an isolated pair of neutral Ba and Bi atoms, lowest electronic state found, the interaction energy over the bare nuclei's repulsion by scalar-relativistic r2SCAN (remark: not checked against measurements) -> screening function Φ(R = 0.4 Å) 0.0576, screening function Φ(R = 0.45 Å) 0.0457, screening function Φ(R = 0.5 Å) 0.0370, screening function Φ(R = 0.6 Å) 0.0246, screening function Φ(R = 0.7 Å) 0.0168, screening function Φ(R = 0.8 Å) 0.0118
isolated neutral Rh–Rh diatomic system, state: lowest found, ratio: interaction energy / unscreened nuclear repulsion energy by scalar-relativistic r2SCAN (remark: not checked against measurements) -> screening function Φ(R = 0.8 Å) 0.0151, screening function Φ(R = 0.9 Å) 0.00991, screening function Φ(R = 1 Å) 0.00659, screening function Φ(R = 1.1 Å) 0.00439, screening function Φ(R = 1.2 Å) 0.00292, screening function Φ(R = 1.3 Å) 0.00192
free pair of neutral beryllium and iodine atoms, state: lowest found, ratio: interaction energy / unscreened nuclear repulsion energy by scalar-relativistic r2SCAN (remark: not checked against measurements) -> screening function Φ(R = 1 Å) 0.0166, screening function Φ(R = 1.1 Å) 0.0124, screening function Φ(R = 1.2 Å) 0.00897, screening function Φ(R = 1.3 Å) 0.00617, screening function Φ(R = 1.4 Å) 0.00393, screening function Φ(R = 1.5 Å) 0.00217
free pair of neutral helium and strontium atoms, state: lowest found, ratio: interaction energy / unscreened nuclear repulsion energy by scalar-relativistic r2SCAN (remark: not checked against measurements) -> screening function Φ(R = 1.3 Å) 0.0105, screening function Φ(R = 1.4 Å) 0.00799, screening function Φ(R = 1.5 Å) 0.00603, screening function Φ(R = 1.6 Å) 0.00456, screening function Φ(R = 1.8 Å) 0.00269, screening function Φ(R = 2 Å) 0.00172
an isolated pair of neutral Zn and Cd atoms, lowest electronic state found, the interaction energy over the bare nuclei's repulsion by scalar-relativistic r2SCAN (remark: not checked against measurements) -> screening function Φ(R = 2.4 Å) 4.66e-05, screening function Φ(R = 2.6 Å) 1.39e-05, screening function Φ(R = 2.8 Å) -1.88e-06, screening function Φ(R = 3 Å) -8.68e-06
free pair of neutral iridium and lead atoms, state: lowest found, ratio: interaction energy / unscreened nuclear repulsion energy by scalar-relativistic r2SCAN (remark: not checked against measurements) -> screening function Φ(R = 0.45 Å) 0.0407, screening function Φ(R = 0.5 Å) 0.0314, screening function Φ(R = 0.6 Å) 0.0197, screening function Φ(R = 0.7 Å) 0.0129, screening function Φ(R = 0.8 Å) 0.00866, screening function Φ(R = 0.9 Å) 0.00592
an isolated pair of neutral Rh and Tl atoms, lowest electronic state found, the interaction energy over the bare nuclei's repulsion by scalar-relativistic r2SCAN (remark: not checked against measurements) -> screening function Φ(R = 0.9 Å) 0.00804, screening function Φ(R = 1 Å) 0.00566
an isolated pair of neutral Mn and Sn atoms, lowest electronic state found, the interaction energy over the bare nuclei's repulsion by scalar-relativistic r2SCAN (remark: not checked against measurements) -> screening function Φ(R = 0.7 Å) 0.0237, screening function Φ(R = 0.8 Å) 0.0166, screening function Φ(R = 0.9 Å) 0.0121, screening function Φ(R = 1 Å) 0.00883, screening function Φ(R = 1.1 Å) 0.00640, screening function Φ(R = 1.2 Å) 0.00460